formula & system & functional & remark & segregation energy from a substitutional site in bulk Al (negative if bound) [eV] \\
\hline
lead solute at the Σ7 CSL symmetric tilt boundary (321)[1̄11] in fcc aluminum & substituting for Al 1.8 Å from the boundary plane, one solute atom per 1.19 nm² & r2SCAN meta-GGA & this method missed its lab check; the solute relaxes over 1 Å off that site & -0.85 \\